Simulation summary

| crystal | space group | case | theory | result |
|---|---|---|---|---|
| BaSrHf2O6 | Pm | - | MACE-MPA-0 (machine-learned potential) | highest zone-centre vibration of the computed cell 786.6 cm⁻¹ |
| Ta3V7Ge6 | P-62m | - | HSE03 | density of states within about 0.4 eV of the Fermi level 0.464 states/eV per atom |
| germanium dioxide | Ima2, No. 46 | neutral Cu in an interstitial position, 36-atom cell, Ge-rich growth conditions | GGA-PBEsol | formation energy 2.2 eV |
| Sc2Pd5Au5 intermetallic | C2/m, No. 12 | - | MS-PBEl | density of states within about 0.4 eV of the Fermi level 0.318 states/eV per atom |
| AuCuSn2 intermetallic | P1, No. 1 | neutral antisite Sn on the Cu sublattice (site 1 of 3), 24-atom supercell, referenced to the pure elements | r²SCAN | formation energy 0.9 eV |
| MgCu2SiS2Se2 | C2, No. 5 | N incorporated on the S sublattice, 1/8 substitution | HSE | calculated widest gap near the Fermi level 1.881 eV; calculated gap between filled and empty levels 0.000 eV |
| Cr3Al intermetallic | Pm-3n, No. 223 | Pb incorporated on the Al sublattice, 1/8 substitution | GGA-PBEsol | substitution energy 2.9 eV |
| Ta5NbMo6 intermetallic | Immm, No. 71 | - | PET-OMat-S (machine-learned potential) | lowest optical phonon at the zone centre (negative if imaginary) 108.0 cm⁻¹ |
| niobium cobalt boride (NbCo2B2) | Cmc21, No. 36 | (010) facet, film thickness 14.2 Å | GGA-PBEsol | work function 4.5 eV |
| palladium selenide (Pd2Se3) | R-3c, No. 167 | (0001) facet, film thickness 10.9 Å | HSE | work function 5.3 eV |
| fergusonite lutetium tantalate | C2/c, No. 15 | Zn incorporated on the Ta sublattice, 1/4 substitution | HSE12s | calculated widest gap near the Fermi level 2.690 eV; calculated gap between filled and empty levels 0.749 eV; net spin moment of the cell 3 μB; largest spin moment on one atom 0.863 μB |
| thallium tin trichloride | R-3, No. 148 | Ga incorporated on the Sn sublattice, 1/6 substitution | rVV10 | mean distance from the doped site to its 3 nearest neighbours 2.512 Å; change in volume per atom 2.764 % |